Computed values

At the r2SCAN meta-GGA level, an O atom (bonded to 3 In; 3.70 Å from the defect) at interstitial H (charge -1; as H on metal; nearest metals Ga at 1.6 Å, In at 2.6 Å, Zn at 2.7 Å, In at 3.4 Å and Ga at 3.6 Å) in low-density non-crystalline InGaZnO4 (mass density 4.75 g/cm³) (remark: such values missed their lab check; a learned potential made the glass; usually not the lowest form at this charge) shows an electric quadrupole coupling constant C_Q of the O-17 nucleus of 5.09 MHz and an electric-field-gradient (EFG) asymmetry η of 0.42.

At the HSE06 on r2SCAN geometries level, an O atom (bonded to 4 Zn; 3.61 Å from the defect) at interstitial H (charge +1; as a hydroxyl; nearest metals Zn at 2.5 Å, Zn at 2.5 Å, Zn at 2.6 Å, Zn at 2.6 Å and Zn at 2.6 Å) in amorphous indium-zinc oxide (1:3 In:Zn) (remark: such values missed their lab check; a learned potential made the glass; includes a lasting rearrangement of the glass) shows an electric quadrupole coupling constant C_Q of the O-17 nucleus of -2.14 MHz.

According to r2SCAN meta-GGA, an O atom (bonded to 3 In and 1 Zn at 1.95 to 2.26 Å) in a-InGaZnO (In:Ga:Zn = 4:1:1) (no defects, quench #3) (remark: such values missed their lab check; a learned potential made the glass) has an electric quadrupole coupling constant C_Q of the O-17 nucleus of -1.95 MHz and an electric-field-gradient (EFG) asymmetry η of 0.78.

At the LAK on r2SCAN geometries level, an O atom (bonded to 2 In and 1 Ga at 1.87 to 2.12 Å) in a-InGaZnO (In:Ga:Zn = 3:1:2) (no defects, quench #6) (remark: such values missed their lab check; a learned potential made the glass) shows an electric quadrupole coupling constant C_Q of the O-17 nucleus of 4.29 MHz.

According to r2SCAN meta-GGA, an O atom (bonded to 3 Ga at 1.86 to 1.93 Å) (the 2nd highest in coupling of 3 such) in amorphous Ga-Zn oxide (Ga:Zn = 5:1) (defect-free, quenched sample 1) (remark: such values missed their lab check; a learned potential made the glass) has an electric quadrupole coupling constant C_Q of the O-17 nucleus of 6.18 MHz and an electric-field-gradient (EFG) asymmetry η of 0.36.

At the HSE06 on r2SCAN geometries level, an O atom (bonded to 1 In and 3 Ga; 3.40 Å from the defect) at interstitial H (charge -1; as H on metal; nearest metals Ga at 1.7 Å, In at 2.0 Å, Ga at 3.1 Å, Ga at 3.2 Å and Ga at 3.2 Å) in amorphous In-Ga oxide (In:Ga = 1:5) (remark: such values missed their lab check; a learned potential made the glass; usually not the lowest form at this charge; includes a lasting rearrangement of the glass) shows an electric quadrupole coupling constant C_Q of the O-17 nucleus of -2.13 MHz.

According to r2SCAN meta-GGA, an O atom (bonded to 3 In and 1 Ga; 3.85 Å from the defect) at an O vacancy holding two H (charge +2; as one H on metal and a hydroxyl; the missing O was bonded to 2 In and 2 Ga; nearest metals Ga at 1.8 Å, Ga at 2.2 Å, In at 2.4 Å, In at 2.5 Å and Zn at 3.5 Å) in a-InGaZnO (In:Ga:Zn = 4:2:3) (remark: such values missed their lab check; a learned potential made the glass) has an electric quadrupole coupling constant C_Q of the O-17 nucleus of 1.27 MHz and an electric-field-gradient (EFG) asymmetry η of 0.36.

According to LAK on r2SCAN geometries, an O atom (neighbours In at 2.18 Å (which has 5 O), In at 2.22 Å (5 O), In at 2.36 Å (6 O), In at 2.39 Å (5 O); 2.61 Å from the defect) at an O vacancy holding one H (charge +1; as H on metal; the missing O was bonded to 3 In and 1 Ga; nearest metals Ga at 2.0 Å, In at 2.3 Å, In at 2.4 Å, In at 2.5 Å and In at 2.9 Å) in a-InGaZnO (In:Ga:Zn = 3:1:1) (remark: such values missed their lab check; a learned potential made the glass) has an electric quadrupole coupling constant C_Q of the O-17 nucleus of 1.97 MHz and an electric-field-gradient (EFG) asymmetry η of 0.20.

At the r2SCAN meta-GGA level, an O atom (bonded to 2 In and 1 Zn; 2.87 Å from the defect) at an O vacancy holding two H (charge 0; as two H on metals; the missing O was bonded to 3 In and 1 Zn; nearest metals In at 2.0 Å, In at 2.2 Å, In at 2.3 Å, Zn at 3.1 Å and Ga at 3.6 Å) in a-InGaZnO (In:Ga:Zn = 2:1:1) (remark: such values missed their lab check; a learned potential made the glass) shows an electric quadrupole coupling constant C_Q of the O-17 nucleus of 2.89 MHz and an electric-field-gradient (EFG) asymmetry η of 0.71.

At the LAK on r2SCAN geometries level, an O atom (bonded to 2 In and 2 Ga; 3.77 Å from the defect) at interstitial H (charge -1; as a hydroxyl; nearest metals Ga at 2.4 Å, Zn at 2.6 Å, Zn at 2.6 Å, In at 2.8 Å and Ga at 2.9 Å) in a-InGaZnO (In:Ga:Zn = 2:2:1) (remark: such values missed their lab check; a learned potential made the glass; it may ionize in a larger cell; metals trap two of the electrons, and in HSE06 such forms are almost never as stable as charge +1) shows an electric quadrupole coupling constant C_Q of the O-17 nucleus of -1.51 MHz.

At the r2SCAN meta-GGA level, an O atom (bonded to 2 In, 1 Ga and 1 Zn; 3.61 Å from the defect) at an O vacancy holding one H (charge -1; as H on metal; the missing O was bonded to 2 In and 1 Ga; nearest metals Ga at 1.6 Å, In at 1.9 Å, In at 2.3 Å, In at 3.2 Å and Zn at 3.3 Å) in a-InGaZnO (In:Ga:Zn = 1:2:1) (remark: such values missed their lab check; a learned potential made the glass; metals trap two of the electrons, and in HSE06 such forms are almost never as stable as charge +1) shows an electric quadrupole coupling constant C_Q of the O-17 nucleus of 1.54 MHz and an electric-field-gradient (EFG) asymmetry η of 0.84.

According to r2SCAN meta-GGA, an O atom (bonded to 1 In, 1 Ga and 1 Zn; 2.83 Å from the defect) at an O vacancy holding one H (charge -1; as H on metal; the missing O was bonded to 3 Ga; nearest metals Ga at 1.4 Å, In at 2.1 Å, Zn at 2.4 Å, Ga at 3.3 Å and Ga at 3.4 Å) in a-InGaZnO (In:Ga:Zn = 1:3:2) (remark: such values missed their lab check; a learned potential made the glass; metals trap two of the electrons, and in HSE06 such forms are almost never as stable as charge +1) has an electric quadrupole coupling constant C_Q of the O-17 nucleus of 4.86 MHz and an electric-field-gradient (EFG) asymmetry η of 0.18.

At the HSE06 on r2SCAN geometries level, an O atom (bonded to 1 Ga and 3 Zn; to 1 Ga and 2 Zn without the defect; 2.42 Å from the defect) at interstitial H (charge -1; as H on metal; nearest metals Zn at 1.7 Å, Zn at 1.8 Å, Ga at 2.2 Å, Zn at 2.9 Å and Zn at 3.1 Å) in a-InGaZnO (In:Ga:Zn = 1:1:2) (remark: such values missed their lab check; a learned potential made the glass; usually not the lowest form at this charge; includes a lasting rearrangement of the glass) shows an electric quadrupole coupling constant C_Q of the O-17 nucleus of 2.23 MHz.

At the LAK on r2SCAN geometries level, an O atom (bonded to 1 Ga and 3 Zn at 1.87 to 2.00 Å) in a-InGaZnO (In:Ga:Zn = 1:3:6) (no defects, quench #3) (remark: such values missed their lab check; a learned potential made the glass) shows an electric quadrupole coupling constant C_Q of the O-17 nucleus of 1.26 MHz.

According to HSE06 on r2SCAN geometries, an O atom (bonded to 1 Ga and 2 Zn at 1.81 to 1.92 Å) in amorphous gallium-zinc oxide (1:1 Ga:Zn) (no defects, quench #2) (remark: such values missed their lab check; a learned potential made the glass; the sign means little, as η is near 1) has an electric quadrupole coupling constant C_Q of the O-17 nucleus of 4.60 MHz.

According to r2SCAN meta-GGA, an O atom (bonded to 3 Zn at 1.86 to 1.90 Å) in amorphous Ga-Zn oxide (Ga:Zn = 1:5) (defect-free, quenched sample 2) (remark: such values missed their lab check; a learned potential made the glass) has an electric quadrupole coupling constant C_Q of the O-17 nucleus of 4.31 MHz and an electric-field-gradient (EFG) asymmetry η of 0.58.

At the LAK on r2SCAN geometries level, an O atom (bonded to 1 In and 3 Zn; 3.08 Å from the defect) at an O vacancy holding one H (charge -1; as H on metal; the missing O was bonded to 2 In and 2 Zn; nearest metals Zn at 1.8 Å, In at 2.0 Å, Zn at 2.3 Å, In at 2.7 Å and In at 3.7 Å) in a-InGaZnO (In:Ga:Zn = 5:1:6) (remark: such values missed their lab check; a learned potential made the glass; it may ionize in a larger cell; metals trap two of the electrons, and in HSE06 such forms are almost never as stable as charge +1) shows an electric quadrupole coupling constant C_Q of the O-17 nucleus of -1.39 MHz.

At the HSE06 on r2SCAN geometries level, an O atom (bonded to 3 In and 1 Zn; 3.33 Å from the defect) at an O vacancy holding one H (charge -1; as H on metal; the missing O was bonded to 3 In and 1 Zn; nearest metals Zn at 1.8 Å, In at 1.8 Å, In at 2.2 Å, Zn at 2.9 Å and In at 3.2 Å) in amorphous indium-zinc oxide (2:1 In:Zn) (remark: such values missed their lab check; a learned potential made the glass; it may ionize in a larger cell; metals trap two of the electrons, and in HSE06 such forms are almost never as stable as charge +1) shows an electric quadrupole coupling constant C_Q of the O-17 nucleus of 2.61 MHz.

According to LAK on r2SCAN geometries, an O atom (bonded to 4 In at 2.15 to 2.48 Å) in amorphous indium-gallium oxide (1:1 In:Ga) (no defects, quench #3) (remark: such values missed their lab check; a learned potential made the glass) has an electric quadrupole coupling constant C_Q of the O-17 nucleus of 2.75 MHz.

According to LAK on r2SCAN geometries, an O atom (bonded to 2 In and 2 Zn; 2.72 Å from the defect) at an O vacancy holding one H (charge +1; as H on metal; the missing O was bonded to 3 In; nearest metals In at 2.1 Å, In at 2.2 Å, In at 2.9 Å, In at 3.5 Å and Zn at 3.6 Å) in amorphous indium-zinc oxide (1:5 In:Zn) (remark: such values missed their lab check; a learned potential made the glass) has an electric quadrupole coupling constant C_Q of the O-17 nucleus of -3.46 MHz.

According to r2SCAN meta-GGA, an O atom (bonded to 2 In and 2 Zn at 2.01 to 2.18 Å) in amorphous In-Ga-Zn oxide (In:Ga:Zn = 1:1:4) (defect-free, quenched sample 2) (remark: such values missed their lab check; a learned potential made the glass) has an electric quadrupole coupling constant C_Q of the O-17 nucleus of -2.89 MHz and an electric-field-gradient (EFG) asymmetry η of 0.34.

At the HSE06 on r2SCAN geometries level, an O atom (bonded to 3 Ga at 1.85 to 1.94 Å) (the lower in coupling of 2 such) in Ga2O3 with an amorphous structure (no defects, quench #1) (remark: such values missed their lab check; a learned potential made the glass; the sign means little, as η is near 1) shows an electric quadrupole coupling constant C_Q of the O-17 nucleus of 4.31 MHz.

According to HSE06 on r2SCAN geometries, an O atom (bonded to 3 In and 1 Zn; 3.90 Å from the defect) at an O vacancy holding two H (charge 0; as two H on metals; the missing O was bonded to 4 In and 1 Zn; nearest metals Zn at 1.7 Å, In at 2.4 Å, In at 2.6 Å, In at 2.7 Å and In at 2.7 Å) in amorphous indium-zinc oxide (5:1 In:Zn) (remark: such values missed their lab check; a learned potential made the glass) has an electric quadrupole coupling constant C_Q of the O-17 nucleus of -3.47 MHz.

At the LAK on r2SCAN geometries level, an O atom (bonded to 1 In and 2 Zn; 3.39 Å from the defect) at an O vacancy (charge 0; the missing O was bonded to 1 In, 2 Ga and 1 Zn; nearest metals Ga at 1.5 Å, In at 1.9 Å, Zn at 2.0 Å, Ga at 2.4 Å and In at 3.2 Å) in a-InGaZnO (In:Ga:Zn = 2:1:3) (remark: such values missed their lab check; a learned potential made the glass) shows an electric quadrupole coupling constant C_Q of the O-17 nucleus of 4.96 MHz.